When CaPbO2S (space group No. 99) is calculated with SevenNet-l3i5 (machine-learned potential), the mean atomic volume is 19.1 Å³ per atom.
When the Ti-Au-Ga compound TiAuGa (space group No. 216) is calculated with DFT-PBEsol, the lowest zone-centre optic mode frequency (negative when imaginary) is 181.9 1/cm and the double refraction (n_e − n_o) is 0.000.